r2SCAN+D3(BJ) predicts that InGa2Te3 (C2/m) has an electron effective mass of 0.26 m_e.
LDA+U gives C14H20MnN2S10 (P-1) (remark: doubtful) an electron effective mass of 3.98 m_e.
TM predicts that Ba2Sr2Se3Te (I4/mmm) has an electron effective mass of 0.39 m_e.
r2SCAN meta-GGA predicts that Cs3KRb2O6 (Imm2) (+2.4% biaxial strain in the (001) plane) has an electron effective mass of 0.63 m_e.
r2SCAN meta-GGA predicts that PbBi2HfO6 (R3) has an electron effective mass of 0.84 m_e.
HISS predicts that hexagonal ZnSe (-0.75% uniaxial strain along [1-100]) has an electron effective mass of 0.15 m_e. When unstrained ZnSe (zincblende) is measured, the electron mass is 0.17 m_e (density-of-states).
r2SCAN+D3(BJ) gives C10H12N4O5Se (P1) (remark: doubtful: two programs disagree under rVV10) an electron effective mass of 5.56 m_e.
DFT-LDA predicts that C4Cl4S3 (P-1) (at 3 GPa) has an electron effective mass of 0.90 m_e.
r2SCAN+rVV10 predicts that C7H5As (Pc) has an electron effective mass of 1.85 m_e.
r2SCAN meta-GGA gives LaY2Sc3O9 (Cm) an electron effective mass of 1.09 m_e.
PBEsol+D3(BJ) gives KAlSe2 (I4/mcm) (+2.4% biaxial strain in the (001) plane) an electron effective mass of 0.22 m_e.
PBEsol+D3(BJ) gives CH4P2O (P-421m) (at 3 GPa) an electron effective mass of 1.05 m_e.